Relaxed structures from a DFT study of Si on P's site at the P core of the 30° Shockley partial in AlP (F-43m)

They can include metastable forms and reference structures, such as a clean host or a free molecule. Learned potentials proposed many of the starting structures, and made any amorphous part.

The defect in the dipole's cell (Al288P287Si, charge +1), relaxed in r2SCAN:
576
Lattice="20.7067 -18.9869 0.9243 19.6401 18.9869 -0.847 0 0 15.4947" pbc="T T T"
P 12.064 9.077 -0.362
Al 14.316 9.859 -0.251
Al 27.74 9.877 -0.304
P 16.601 5.923 -0.198
P 23.319 5.914 -0.164
Al 18.839 6.704 -0.164
Al 25.542 6.711 -0.216
P 18.816 9.075 -0.183
P 25.518 9.072 -0.225
Al 21.053 9.862 -0.177
P 14.343 12.241 -0.234
Al 16.596 13.023 -0.159
Al 23.29 13.024 -0.176
P 21.158 2.753 -0.081
Al 23.378 3.549 -0.102
Al 16.662 3.554 -0.129
P 21.056 12.232 -0.147
P 16.657 15.4 -0.08
P 23.318 15.393 -0.105
Al 18.913 16.204 -0.054
Al 21.279 0.386 0.041
P 12.542 -0.435 0.131
Al 14.693 0.397 0.053
Al 19.186 -2.768 0.165
Al 25.943 -2.773 0.233
Al 12.536 -2.804 0.272
P 28.292 -6.711 0.375
P 30.556 -3.482 0.376
Al 10.364 -6.072 0.455
Al 30.536 -5.891 0.464
P 10.391 -3.765 0.457
P 8.102 -6.763 0.569
Al 5.902 -2.779 0.669
Al 32.831 -2.76 0.772
P 5.915 -0.4 0.828
Al 3.769 0.423 0.927
P 39.788 -0.405 1.01
P 33.03 -0.383 1.12
Al 37.577 0.399 1.06
P 4.078 2.783 1.158
Al 6.357 3.557 1.223
P 6.413 5.931 1.329
Al 33.342 3.641 1.402
P 33.358 5.989 1.448
Al 8.681 6.674 1.495
P 11.023 2.704 1.598
P 31.106 2.935 1.598
P 13.212 5.911 1.647
Al 28.878 6.768 1.602
P 28.872 9.118 1.616
Al 10.939 9.883 1.553
P 9.236 -0.591 1.667
Al 13.258 3.534 1.716
P 26.671 5.933 1.715
Al 15.457 6.7 1.724
P 15.446 9.077 1.698
Al 24.402 9.864 1.719
P 24.399 12.228 1.746
P 17.799 2.76 1.83
P 24.505 2.756 1.84
Al 20.029 3.547 1.844
Al 26.71 3.57 1.777
P 19.966 5.916 1.781
Al 22.197 6.705 1.773
P 22.171 9.073 1.757
Al 17.691 9.86 1.751
P 17.708 12.236 1.78
Al 19.951 13.027 1.798
P 29.049 -0.412 1.95
P 20.001 15.4 1.876
Al 22.244 16.206 1.855
P 15.739 -0.398 2.039
P 22.426 -0.409 1.983
Al 11.333 0.363 1.985
Al 17.951 0.395 1.993
Al 24.639 0.391 1.961
Al 31.107 0.649 1.974
P 18.088 -16.216 2.111
Al 20.33 -15.415 2.079
P 20.328 -3.56 2.108
Al 15.847 -2.766 2.136
Al 22.559 -2.776 2.116
P 20.391 -13.043 2.16
Al 22.636 -12.256 2.171
Al 15.95 -12.224 2.217
P 15.944 -9.863 2.245
P 22.655 -9.881 2.201
Al 18.178 -9.079 2.202
Al 24.901 -9.1 2.245
P 18.152 -6.712 2.187
P 24.893 -6.722 2.22
Al 20.385 -5.929 2.173
P 13.632 -3.569 2.227
P 27.1 -3.559 2.205
Al 13.674 -5.935 2.268
Al 27.137 -5.939 2.29
Al 9.234 -2.872 2.307
Al 29.342 -2.765 2.256
P 29.406 -9.917 2.383
Al 11.472 -9.106 2.377
P 11.46 -6.756 2.413
P 31.666 -6.706 2.429
Al 6.987 -5.969 2.515
Al 33.927 -5.953 2.619
P 7.003 -3.611 2.565
Al 7.258 0.38 2.636
P 33.981 -3.571 2.695
Al 36.256 -2.793 2.788
P 2.725 -0.406 2.87
Al 0.524 0.404 2.913
P 36.459 -0.42 2.98
Al 34.271 0.396 3.045
P 7.533 2.718 3.145
P 34.405 2.77 3.3
Al 32.246 6.758 3.406
Al 9.818 3.449 3.467
Al 29.995 3.703 3.55
P 9.816 5.85 3.461
P 29.997 6.036 3.533
P 12.064 9.073 3.512
Al 12.059 6.68 3.561
P 25.526 9.085 3.647
Al 14.314 9.859 3.624
Al 27.752 9.89 3.567
P 14.337 12.242 3.644
P 14.405 2.75 3.694
P 27.836 2.773 3.709
Al 16.65 3.54 3.746
P 16.593 5.913 3.676
P 23.326 5.919 3.709
Al 18.833 6.7 3.709
Al 25.548 6.721 3.656
P 18.816 9.073 3.69
Al 21.054 9.864 3.696
P 21.067 12.237 3.725
Al 16.59 13.021 3.718
Al 23.304 13.033 3.696
P 21.164 2.756 3.791
Al 23.382 3.552 3.77
P 16.643 15.397 3.802
P 23.357 15.408 3.767
Al 18.896 16.199 3.823
P 19.099 -0.404 3.923
P 25.739 -0.414 3.928
Al 14.543 0.388 3.938
Al 21.309 0.39 3.911
Al 27.928 0.402 3.878
P 21.425 -16.21 4.012
Al 23.679 -15.416 4.024
Al 19.203 -2.771 4.038
P 12.295 -0.41 4.05
Al 16.995 -15.409 4.063
P 17.044 -13.038 4.139
P 23.748 -13.042 4.113
Al 19.281 -12.246 4.105
P 19.291 -9.875 4.136
Al 21.53 -9.09 4.135
P 21.512 -6.718 4.118
Al 17.034 -5.929 4.127
Al 23.752 -5.939 4.144
P 16.983 -3.563 4.067
P 23.699 -3.567 4.073
Al 25.934 -2.78 4.111
Al 26 -12.258 4.179
P 26.03 -9.878 4.197
Al 14.831 -9.083 4.194
P 14.809 -6.723 4.187
P 28.293 -6.709 4.249
P 30.566 -3.483 4.247
Al 12.492 -2.774 4.152
P 12.606 -9.884 4.282
Al 28.283 -9.103 4.296
Al 10.311 -5.916 4.33
Al 30.539 -5.894 4.337
P 10.262 -3.522 4.343
P 8.097 -6.737 4.442
Al 5.962 -2.788 4.542
Al 32.853 -2.782 4.629
P 6.207 -0.412 4.649
Al 3.952 0.393 4.765
P 39.736 -0.41 4.9
P 33.141 -0.42 4.974
Al 37.535 0.402 4.955
Al 31.082 0.65 4.96
P 4.113 2.765 5.021
Al 6.383 3.536 5.077
P 6.424 5.916 5.188
Al 33.355 3.638 5.26
P 33.362 5.986 5.323
P 31.127 2.918 5.45
Al 8.683 6.675 5.364
Al 10.939 9.884 5.426
P 10.98 2.678 5.501
P 13.2 5.894 5.525
Al 28.876 6.774 5.487
P 28.871 9.123 5.492
Al 13.24 3.512 5.602
Al 26.706 3.573 5.636
P 26.669 5.937 5.588
Al 15.45 6.689 5.598
Al 22.197 6.704 5.644
P 15.443 9.068 5.57
P 22.17 9.071 5.63
Al 17.69 9.855 5.623
Al 24.4 9.859 5.593
P 24.393 12.223 5.624
P 17.802 2.759 5.698
P 24.503 2.757 5.714
Al 20.031 3.547 5.715
P 19.967 5.915 5.652
P 17.709 12.231 5.65
Al 19.953 13.025 5.668
P 20.005 15.399 5.741
Al 22.247 16.209 5.716
P 15.748 -0.407 5.846
P 29.152 -0.375 5.808
Al 17.959 0.393 5.832
P 22.418 -0.41 5.87
Al 24.627 0.392 5.853
P 18.078 -16.213 5.989
Al 20.321 -15.412 5.957
P 20.386 -13.04 6.036
Al 22.63 -12.248 6.047
P 20.328 -3.561 5.989
Al 15.854 -2.773 5.992
Al 22.558 -2.777 5.993
Al 15.953 -12.224 6.091
P 15.946 -9.863 6.124
P 22.654 -9.874 6.075
Al 18.179 -9.08 6.078
Al 24.9 -9.093 6.123
P 18.153 -6.713 6.067
P 24.897 -6.715 6.095
Al 13.682 -5.946 6.124
Al 20.386 -5.93 6.05
P 13.64 -3.582 6.063
P 27.114 -3.547 6.076
Al 29.358 -2.74 6.12
Al 11.239 0.365 6.06
Al 11.472 -9.108 6.216
P 11.461 -6.756 6.213
Al 27.142 -5.93 6.163
P 29.407 -9.917 6.254
P 31.664 -6.705 6.304
Al 6.981 -5.986 6.402
Al 9.202 -2.896 6.4
Al 33.923 -5.948 6.498
P 6.976 -3.628 6.479
P 33.968 -3.562 6.585
Al 36.242 -2.784 6.669
P 2.761 -0.399 6.67
Al 0.549 0.403 6.742
Al 7.114 0.41 6.714
P 36.4 -0.407 6.878
Al 34.203 0.439 6.963
P 7.501 2.75 7.041
P 9.206 -0.587 7.087
P 34.393 2.795 7.183
P 9.808 5.864 7.338
Al 32.241 6.766 7.277
Al 9.801 3.469 7.366
Al 29.993 3.644 7.407
P 30.007 5.995 7.4
Al 12.057 6.684 7.437
P 12.064 9.076 7.385
Al 27.742 9.877 7.443
P 16.598 5.921 7.549
Al 25.542 6.712 7.531
P 25.519 9.075 7.522
Al 14.316 9.857 7.496
P 14.342 12.24 7.513
P 14.429 2.754 7.566
P 27.822 2.786 7.577
Al 23.379 3.55 7.645
Al 16.664 3.552 7.617
P 23.32 5.916 7.583
Al 18.838 6.703 7.582
P 18.815 9.073 7.564
Al 21.052 9.86 7.57
P 21.055 12.23 7.6
Al 16.595 13.022 7.588
Al 23.289 13.02 7.573
P 23.308 15.39 7.643
Al 27.984 0.435 7.714
P 21.16 2.754 7.665
P 16.655 15.399 7.667
Al 18.91 16.203 7.693
P 19.062 -0.401 7.799
P 25.786 -0.404 7.79
Al 14.694 0.398 7.789
Al 21.282 0.387 7.788
P 21.435 -16.211 7.877
Al 16.992 -15.406 7.943
Al 23.69 -15.418 7.886
P 16.966 -3.557 7.943
P 23.708 -3.561 7.946
Al 19.191 -2.769 7.912
P 12.532 -0.447 7.873
P 17.043 -13.037 8.015
P 23.751 -13.045 7.977
Al 26.007 -12.273 8.045
Al 19.281 -12.245 7.981
P 19.293 -9.874 8.011
Al 21.532 -9.088 8.01
P 21.517 -6.716 7.993
Al 17.025 -5.926 8.002
Al 23.756 -5.934 8.018
Al 12.559 -2.821 8.02
Al 25.944 -2.773 7.98
P 26.032 -9.889 8.067
Al 14.821 -9.08 8.068
P 14.795 -6.715 8.064
P 28.291 -6.711 8.122
P 30.555 -3.482 8.123
P 12.588 -9.864 8.152
Al 28.282 -9.106 8.169
Al 10.364 -6.077 8.194
Al 30.536 -5.891 8.211
P 10.399 -3.755 8.197
P 8.103 -6.76 8.318
Al 5.888 -2.795 8.429
Al 32.83 -2.761 8.519
P 5.929 -0.413 8.565
Al 3.772 0.424 8.666
P 39.783 -0.406 8.753
Al 37.573 0.4 8.805
P 33.029 -0.383 8.868
P 4.086 2.781 8.905
Al 6.369 3.543 8.977
Al 33.342 3.641 9.15
P 6.417 5.92 9.072
P 33.357 5.989 9.195
Al 8.68 6.678 9.246
P 31.105 2.935 9.345
Al 28.878 6.767 9.348
Al 10.939 9.884 9.3
P 9.252 -0.598 9.367
P 11.028 2.71 9.351
P 13.213 5.914 9.396
P 15.446 9.077 9.445
P 28.872 9.117 9.362
Al 13.267 3.539 9.47
Al 26.71 3.57 9.524
P 19.966 5.916 9.527
P 26.671 5.933 9.461
Al 15.46 6.701 9.473
Al 22.197 6.705 9.52
P 22.171 9.072 9.504
Al 17.692 9.86 9.498
Al 24.402 9.862 9.468
P 17.707 12.235 9.526
P 24.398 12.228 9.494
Al 19.95 13.026 9.546
P 17.8 2.76 9.575
P 24.505 2.756 9.587
Al 20.03 3.547 9.591
P 19.997 15.399 9.623
Al 22.238 16.204 9.606
P 22.427 -0.409 9.731
P 29.048 -0.412 9.697
Al 11.363 0.377 9.734
Al 17.949 0.394 9.734
Al 24.639 0.391 9.709
Al 31.106 0.649 9.722
Al 20.328 -15.414 9.826
P 15.734 -0.399 9.776
P 18.087 -16.215 9.858
P 20.39 -13.042 9.907
Al 22.634 -12.255 9.919
P 22.654 -9.88 9.948
P 18.153 -6.712 9.937
Al 20.386 -5.929 9.922
P 20.329 -3.56 9.857
Al 15.852 -2.767 9.882
Al 22.559 -2.776 9.864
Al 15.95 -12.224 9.965
P 15.945 -9.863 9.994
Al 18.178 -9.079 9.95
Al 24.899 -9.098 9.992
P 24.892 -6.721 9.968
Al 13.678 -5.94 10.014
Al 27.137 -5.939 10.037
P 13.639 -3.573 9.977
P 27.1 -3.559 9.952
Al 29.342 -2.765 10.004
P 29.406 -9.915 10.129
Al 11.473 -9.109 10.118
P 11.462 -6.758 10.148
Al 9.233 -2.907 10.056
P 31.666 -6.705 10.175
Al 6.986 -5.975 10.268
P 6.999 -3.614 10.318
Al 33.927 -5.953 10.366
P 33.98 -3.571 10.442
Al 7.234 0.388 10.385
Al 36.255 -2.793 10.535
P 2.721 -0.406 10.603
P 36.458 -0.42 10.727
Al 0.52 0.404 10.652
Al 34.271 0.397 10.793
P 7.546 2.716 10.898
P 34.404 2.771 11.048
Al 9.836 3.461 11.233
P 9.817 5.86 11.207
Al 32.245 6.76 11.153
Al 29.995 3.703 11.297
P 29.996 6.036 11.28
Al 12.063 6.686 11.312
P 12.065 9.078 11.259
Al 27.751 9.886 11.314
P 14.413 2.755 11.443
P 16.596 5.916 11.424
Al 25.547 6.719 11.403
P 18.816 9.074 11.437
P 25.525 9.082 11.394
Al 14.316 9.862 11.372
Al 21.054 9.864 11.444
P 14.337 12.245 11.391
Al 23.302 13.032 11.447
P 21.163 2.755 11.538
P 27.836 2.773 11.456
Al 16.655 3.543 11.494
Al 23.381 3.551 11.517
P 23.325 5.918 11.456
Al 18.836 6.701 11.457
P 21.065 12.237 11.472
Al 16.59 13.022 11.465
P 16.643 15.399 11.549
P 23.353 15.407 11.514
Al 27.928 0.402 11.626
Al 18.896 16.2 11.572
P 19.093 -0.403 11.669
P 25.738 -0.414 11.676
Al 14.544 0.391 11.678
Al 21.305 0.39 11.658
P 21.425 -16.21 11.757
Al 16.995 -15.408 11.811
Al 23.679 -15.415 11.771
P 16.98 -3.561 11.816
P 23.699 -3.567 11.821
Al 19.201 -2.771 11.786
P 12.304 -0.404 11.785
P 17.043 -13.038 11.887
P 23.748 -13.041 11.857
Al 26.001 -12.258 11.921
Al 19.281 -12.246 11.853
P 19.29 -9.875 11.884
P 26.03 -9.879 11.94
Al 14.83 -9.082 11.942
Al 21.53 -9.09 11.882
P 14.807 -6.721 11.937
P 21.512 -6.718 11.866
Al 17.032 -5.927 11.875
Al 23.752 -5.939 11.892
Al 12.486 -2.771 11.896
Al 25.934 -2.78 11.859
P 12.604 -9.881 12.028
Al 28.283 -9.102 12.044
P 28.294 -6.708 11.996
P 30.567 -3.483 11.994
Al 10.313 -5.926 12.068
Al 30.54 -5.893 12.084
P 10.268 -3.545 12.075
P 8.097 -6.743 12.191
Al 5.96 -2.787 12.306
Al 32.853 -2.782 12.377
P 6.178 -0.41 12.379
Al 3.94 0.395 12.501
P 39.738 -0.409 12.644
P 33.142 -0.42 12.722
Al 37.537 0.402 12.701
Al 31.083 0.65 12.709
P 4.109 2.766 12.766
Al 6.378 3.543 12.83
P 6.423 5.923 12.928
Al 33.355 3.64 13.008
P 33.361 5.989 13.072
Al 8.685 6.675 13.115
P 11.014 2.717 13.234
P 31.127 2.918 13.198
Al 28.875 6.774 13.235
P 28.87 9.122 13.24
Al 10.94 9.886 13.175
Al 13.252 3.536 13.348
P 13.213 5.914 13.273
P 26.668 5.936 13.335
Al 15.459 6.701 13.347
P 15.448 9.077 13.317
Al 24.396 9.853 13.341
P 17.802 2.759 13.447
Al 26.705 3.572 13.384
P 19.966 5.914 13.4
Al 22.196 6.701 13.391
P 22.166 9.066 13.377
Al 17.694 9.861 13.371
P 17.711 12.235 13.398
P 24.386 12.212 13.372
Al 19.954 13.028 13.416
P 24.501 2.756 13.462
Al 20.03 3.546 13.463
P 20.007 15.401 13.489
Al 22.249 16.211 13.467
P 15.742 -0.403 13.593
P 22.415 -0.41 13.617
P 29.152 -0.375 13.555
Al 17.953 0.393 13.579
Al 24.624 0.391 13.6
P 18.078 -16.214 13.735
Al 20.321 -15.412 13.703
P 20.326 -3.56 13.737
Al 15.844 -2.769 13.74
Al 22.556 -2.777 13.741
P 20.387 -13.04 13.782
Al 15.952 -12.223 13.839
Al 22.632 -12.248 13.794
P 22.655 -9.875 13.822
Al 18.178 -9.078 13.827
P 18.151 -6.711 13.816
P 24.897 -6.716 13.842
Al 20.384 -5.929 13.798
P 13.631 -3.575 13.812
P 27.115 -3.547 13.823
Al 11.226 0.383 13.792
P 15.944 -9.861 13.873
Al 24.902 -9.094 13.868
Al 13.675 -5.939 13.872
Al 27.143 -5.931 13.911
Al 29.358 -2.74 13.868
P 29.408 -9.916 14.001
Al 11.47 -9.105 13.964
P 11.457 -6.755 13.962
P 31.665 -6.703 14.052
Al 6.972 -5.99 14.15
Al 9.207 -2.878 14.135
Al 33.924 -5.947 14.246
P 6.979 -3.649 14.222
P 33.969 -3.56 14.332
Al 36.244 -2.783 14.417
P 2.76 -0.397 14.416
Al 0.551 0.403 14.489
Al 7.098 0.426 14.454
P 36.403 -0.406 14.625
Al 34.206 0.439 14.71
Si 9.213 -0.556 14.803
P 7.478 2.778 14.789
P 34.394 2.796 14.93
Al 32.239 6.77 15.026
Al 9.793 3.452 15.097
P 9.809 5.858 15.085
P 30.006 5.995 15.148
Al 29.993 3.645 15.155
Al 12.055 6.684 15.184
P 14.432 2.757 15.312
P 27.822 2.786 15.325
P 19.058 -0.401 15.547
P 25.785 -0.404 15.536
Al 27.984 0.435 15.461
P 21.433 -16.211 15.623
Al 23.689 -15.418 15.633
Al 16.993 -15.406 15.69
P 23.752 -13.044 15.723
Al 19.282 -12.245 15.728
P 21.517 -6.717 15.739
Al 17.02 -5.923 15.75
P 16.961 -3.555 15.69
P 23.708 -3.562 15.693
P 17.044 -13.037 15.762
Al 26.008 -12.271 15.79
P 19.294 -9.875 15.758
P 26.033 -9.888 15.813
Al 14.819 -9.075 15.816
Al 21.533 -9.089 15.757
P 14.79 -6.711 15.812
Al 23.756 -5.935 15.765
P 12.585 -9.859 15.902
Al 28.283 -9.106 15.917
